Calculated properties

* step AlI2* + CuCl* → AlClI2* + Cu* on θ-CuAl2(101) terminated by Al/Cu: RPBE//rev-vdW-DF2 (remark: this method puts whole depositions too far uphill) reaction energy with each species adsorbed separately -0.24 eV
* the reaction MoO2(acac)2* → MoO2(acac)* + acac* on Mo(321), acac: acetylacetonate: r2SCAN+rVV10//rev-vdW-DF2 (remark: this method puts whole depositions too far uphill) reaction energy with each species adsorbed separately -2.15 eV
* bond-breaking step H2O* → OH* + hydrogen adatom on ruthenium (0001) with a preadsorbed C2H5 density of 5.9 nm⁻², simulation cell of 1.02 nm² in the surface plane: r2SCAN+rVV10//rev-vdW-DF2 (remark: not checked against measurements) reaction energy with each species adsorbed separately -0.58 eV
* SiO2(101) (α-cristobalite) with a surface hydroxyl density of 4.9 nm⁻² in the form of single silanols, etch step (*O)3Si(OH) + HF(g) + NH3(g) → (*O)3SiF + H2O(g) + NH3(g) (HF replacing OH, with NH3 as the proton's relay), lateral cell area of 1.63 nm²: ωB97M-V//r2SCAN+rVV10 (remark: not checked against measurements) reaction energy from the separated reactants to the separated products -0.32 eV, final-state energy before desorption, relative to the separated reactants -1.26 eV, co-desorption energy of the two gaseous products 0.95 eV
* the reaction CH3CH* → CH3C* + H* on Al/Ru-terminated RuAl(110): r2SCAN+rVV10//rev-vdW-DF2 (remark: not checked against measurements; the slab's lower magnetic state isn't used) reaction energy with each species adsorbed separately -0.92 eV
* reaction Al(Me-amd)Cl2* → AlCl2* + Me-amd* on Al/Cu-terminated η2-CuAl(001) (axes b < c < a), Me-amd: N,N'-dimethylacetamidinate: RPBE//rev-vdW-DF2 (remark: this method puts whole depositions too far uphill) reaction energy with each species adsorbed separately -0.04 eV
* the reaction AlH(CH3)2* → Al(CH3)2* + H* on Al/Ni-terminated NiAl(110) precovered with 2.4 acac per nm², 1.64 nm² cell, acac: acetylacetonate: r2SCAN+rVV10//rev-vdW-DF2 (remark: this method puts whole depositions too far uphill; an adsorbed state may be short-lived; the layer rearranges into a lower form than its reference) reaction energy with each species adsorbed separately -0.61 eV
* elementary step *CH3CCHC(CH2)O → *CH2CCHC(CH2)O + *H on the Ni/Si-terminated (010) facet of NiSi in the cell setting with b < a < c: rev-vdW-DF2 (remark: not checked against measurements) reaction energy with each species adsorbed separately 0.04 eV